Computed values

Q: What does rev-vdW-DF2 give for the reaction AlH(N(CH3)2)2* → Al(N(CH3)2)2* + H* on Al-terminated RuAl(100) (remark: this method puts whole depositions too far uphill)?
A: The reaction energy for separately adsorbed reactants and products is 0.97 eV.

Q: What does optB88-vdW//rev-vdW-DF2 give for SiH4_ad → SiH3_ad + H_ad on RhSi(011) (MnP-type, Si-terminated, axes b < a < c) (remark: not checked against measurements)?
A: The reaction energy for separately adsorbed reactants and products is -0.97 eV.

Q: What does r2SCAN+rVV10//rev-vdW-DF2 give for the surface reaction CH2CH2OH_ads → CH2CHOH_ads + H_ads on single-crystal W(110) (remark: not checked against measurements)?
A: The reaction energy for separately adsorbed reactants and products is -0.77 eV.

Q: What does optB88-vdW//rev-vdW-DF2 give for the reaction Ru(CO)* → Ru* + CO* on Ru/Si-terminated CsCl-type RuSi(110) (remark: this method puts whole depositions too far uphill)?
A: The reaction energy for separately adsorbed reactants and products is 0.26 eV.

Task: estimate the RPBE//rev-vdW-DF2 result for the reaction CHNH2* → NH2* + CH* on Al-terminated γ-TiAl(110) (remark: not checked against measurements).
Answer: reaction energy for separately adsorbed reactants and products -1.35 eV

Q: What does r2SCAN+rVV10 give for the reaction [C4H7O]* + Hf(NMe2)4 → NMe2* + [C4H7O]Hf(NMe2)3* (Hf(NMe2)4 = tetrakis(dimethylamido)hafnium) at a full inhibitor layer of butanal (bound by butanal → C4H7O* + ½ H2; 5.6 per nm²), less one molecule per cell, on clean TiN(100) (cell footprint 1.78 nm²) (remark: not checked against measurements)?
A: The reaction energy from the separated reactants to the adsorbed products is 0.45 eV.

Task: estimate the rev-vdW-DF2 result for the reaction Ir(MeCp)(chd)* → Ir(cyclo[CH2CHCHCHCHCH])(MeCp)* + H* on Ir(211) (chd: 1,3-cyclohexadiene) (remark: this method puts whole depositions too far uphill; a pose with a barely broken bond is lower).
Answer: reaction energy for separately adsorbed reactants and products -1.24 eV

Task: estimate the RPBE//rev-vdW-DF2 result for the surface reaction CH3N(CH)CH3_ads → CH3N(C)CH3_ads + H_ads on single-crystal Ru(0001) (remark: not checked against measurements).
Answer: reaction energy for separately adsorbed reactants and products -0.70 eV

Task: estimate the optB88-vdW//rev-vdW-DF2 result for the reaction cyclo[CH(SiI)CHCHCHCH]* → cyclo[CH(Si)CHCHCHCH]* + I* on Si-terminated PtSi(011) (axes b < a < c) (remark: not checked against measurements).
Answer: reaction energy for separately adsorbed reactants and products -0.11 eV

Task: estimate the optB88-vdW//rev-vdW-DF2 result for the reaction Mo((CH3)3CN)2(N(CH3)2)(NH2)* + H* → Mo((CH3)3CN)2(NH2)* + HN(CH3)2* on Mo/N-terminated β-Mo2N(001) (remark: this method puts whole depositions too far uphill; the program warned about an electronic state).
Answer: reaction energy for separately adsorbed reactants and products 0.69 eV

Task: estimate the rev-vdW-DF2 result for the reaction Co(CH2CHCH2)* + H* → Co* + CH3CHCH2* on Si-terminated CoSi2(111) (remark: this method puts whole depositions too far uphill).
Answer: reaction energy for separately adsorbed reactants and products 0.64 eV

Q: What does r2SCAN on r2SCAN+rVV10 geometries give for the reaction Si-H + H2O → Si-OH + H2 of one molecule with one Si-H bond in a-Si:H with 10 at.% H (H12Si108 model) (3-bond average, typical sites) (remark: the same calculation in r2SCAN+rVV10 missed its lab check on reaction energies; a learned potential made the glass; some cells of the glass have a lower form)?
A: The energy change on reaction (starting from the free gas and the empty glass, by-product lost to the gas phase, negative if energetically favoured) is -0.50 eV.